We ran r2SCAN on Li₂ZnGeS₄ (Fmm2) and found that its calculated band gap E$_g$ is 2.64 eV. Experiment gives Li2ZnGeS4 (β, monoclinic, Pc) a band gap of 3.49 eV.